Computed values

r2SCAN meta-GGA gives the (111) surface plane of L12 MnPt$_{3}$ (space group Pm-3m) a DFT-r2SCAN CO adsorption energy of -1.87 eV, an E$_{ad}$ of C using r²SCAN of 1.77 eV and a r2SCAN adsorption energy of C relative to that of CO of 3.64 eV.
HSEsol predicts that tetragonal Mg$_{8}$Cd$_{23}$ZnSe$_{32}$ (space group P-42m) has a magnetic moment of 0.00 μ_B/atom.
HSE06 hybrid DFT predicts that monoclinic ZnIrB$_{4}$C$_{16}$N$_{16}$ (space group C2/m) has a calculated band-gap energy of 2.82 eV.
r²SCAN+rVV10 gives monoclinic In$_{2}$Se$_{5}$ (space group C2/m) a cell volume per atom of 27.3 Å3/atom.
DFT-LDA predicts that Zr2NiGe2 (space group C2/m) has an enthalpy of formation of -0.89 eV per atom.
r²SCAN, against HSE06's band edges predicts that a $\mathrm{Pd_{Cu}}$ center in orthorhombic Cu$_{3}$PSe$_{2}$S$_{2}$ (space group Pmn2$_{1}$) has an E$_{A}$ − E$_{V}$ of 0.92 eV and a deepest defect level measured from the nearest band edge of 0.66 eV.
r2SCAN meta-GGA gives the (100) surface plane of double perovskite strontium aluminum tantalate (remark: from the mean of two faces 2.2 eV apart; about 0.6 eV more on a face of like energy) a depth of the conduction band minimum below the vacuum level in semilocal DFT of 1.02 eV and an ionisation potential from a semi-local functional of 5.25 eV.
HSE06 hybrid DFT predicts that orthorhombic MgCd$_{3}$S$_{4}$ (space group Pmn2$_{1}$) has a calculated smallest valence-to-conduction band separation at the same k-point of 2.75 eV and a calculated band gap including spin-orbit coupling of 2.73 eV.